Q: What does r²SCAN+D4 give for S (sulfur) (space group P3₁21)?
A: The ΔH_f is 0.0 eV/atom.
In the lab, S (monoclinic, P21/c) shows a formation enthalpy of 0.29 kJ/mol (298.15 K, relative to rhombic sulfur).

Q: What does r²SCAN+U give for Ni3HfO5 (space group P21/c)?
A: The ΔH_f is -2.1 eV/atom.

Task: estimate the r²SCAN0 result for alpha-boron oxide (space group P3₁21).
Answer: ΔH_f -2.6 eV/atom
Experimentally, B2O3 (P3121) has a formation enthalpy of -1272.8 kJ/mol, or -2.6383 eV/atom (α (hexagonal), single crystal).

Q: What does r²SCAN give for AgOF (space group P-1)?
A: The ΔH_f is -0.7 eV/atom.

Q: What does r²SCAN+rVV10 give for Mg₂BiSe₃F (space group R-3)?
A: The ΔH_f is -1.6 eV/atom.

Q: What does r²SCAN give for Hf4PtSi5 (space group C2/m)?
A: The ΔH_f is -0.8 eV/atom.

Task: estimate the r²SCAN result for Ta2Re2C3 (space group R-3m).
Answer: ΔH_f -0.2 eV/atom

Q: What does r²SCAN give for Mn₄Li₂NaN₃S (space group P4mm)?
A: The ΔH_f is -0.5 eV/atom.

Q: What does r²SCAN give for manganese rhodium hydride (Mn₃RhH) (space group Ama2)?
A: The ΔH_f is -0.2 eV/atom.

Task: estimate the r²SCAN result for Ba3HfSe5 (space group P-62m).
Answer: ΔH_f -1.9 eV/atom

Q: What does r²SCAN give for MgAl3GeN5 (space group P21)?
A: The ΔH_f is -1.3 eV/atom.

Q: What does r²SCAN give for Ca₂NF (calcium nitride fluoride) (space group R-3m)?
A: The ΔH_f is -2.3 eV/atom.

Task: estimate the r²SCAN result for MnCoNaRbSe₃ (space group Pccn).
Answer: ΔH_f -1.0 eV/atom

Q: What does r²SCAN give for RbSbO₃ (space group R-3)?
A: The ΔH_f is -1.7 eV/atom.

Task: estimate the r²SCAN+rVV10 result for BiSbTe₃ (space group P2₁/m).
Answer: ΔH_f -0.2 eV/atom

Task: estimate the r²SCAN result for MgHf₃Mo intermetallic (space group P4/nmm).
Answer: ΔH_f 0.0 eV/atom